DFT results

OFR2 run on HfS3 in P21/m, Zn substituting for Hf, 1 in 12 (remark: doubtful: it includes the strain energy of another functional's geometry) finished: substitution energy E_sub = 5.60 eV
MACE-MPA-0 (machine-learned potential) run on double perovskite AlO₆Sr₂Ta in Fm3̄m, arsenic replacing oxygen, sublattice concentration 1/24 finished: substitution energy E_sub = 8.81 eV
r2SCAN+D3(BJ)-ATM run on In₂N₈Sc₃Y₃ in R3̄m, oxygen replacing nitrogen (site 3 of 4), sublattice concentration 1/24 finished: substitution energy E_sub = -2.88 eV
HSE06 run on AgAlS₂ in Pna2₁, selenium replacing sulfur (site 2 of 2), sublattice concentration 1/16 finished: substitution energy E_sub = 0.31 eV
BEEF-vdW run on AcOPZn in P4/nmm, silicon replacing phosphorus, sublattice concentration 1/8 finished: substitution energy E_sub = 1.83 eV
LDA run on CaGa₂Mg in Fm3̄m, manganese replacing magnesium, sublattice concentration 1/8 (remark: doubtful: it includes the strain energy of another functional's geometry) finished: substitution energy E_sub = 1.68 eV
HSE06 run on Mg₂N₄TiZr in P2/m, tantalum replacing zirconium, sublattice concentration 1/4 (remark: doubtful: it includes the strain energy of another functional's geometry) finished: substitution energy E_sub = 0.82 eV
PBEsol run on Al2O3 in Pbcn, Pd substituting for Al, 1 in 16 finished: substitution energy E_sub = 7.65 eV
HSE06 run on AuIn₂ in Fm3̄m, mercury replacing indium, sublattice concentration 1/16 finished: substitution energy E_sub = 0.42 eV
MACE-MPA-0 (machine-learned potential) run on Bi₄Ca₁₀O₃ in I4/mmm, nitrogen replacing oxygen (6-fold site), sublattice concentration 1/6 finished: substitution energy E_sub = 2.97 eV
PBEsol run on As₃Sc₄Te in Cmmm, sulfur replacing tellurium, sublattice concentration 1/4 finished: substitution energy E_sub = -1.52 eV
r2SCAN+D3(BJ)-ATM run on Ga₃Mo in P4₂/mnm, zinc replacing gallium (3-fold site), sublattice concentration 1/24 finished: substitution energy E_sub = 0.87 eV
LDA run on Ge5Si7 in P-4m2, Al substituting for Si (site 1 of 4), 1 in 28 finished: substitution energy E_sub = 0.44 eV
PET-OMat-S (machine-learned potential) run on CoFe₃Nb₂ in R3̄m, nickel replacing iron, sublattice concentration 1/12 finished: substitution energy E_sub = -0.04 eV
r2SCAN+D3(BJ)-ATM run on Ca2Al2O5 in Ima2, S substituting for O (site 3 of 3), 1 in 20 finished: substitution energy E_sub = 3.59 eV
r2SCAN+SOC run on LaRuSi2 in P21/m, Pd substituting for Ru, 1 in 8 (remark: doubtful: it includes the strain energy of another functional's geometry) finished: substitution energy E_sub = 0.02 eV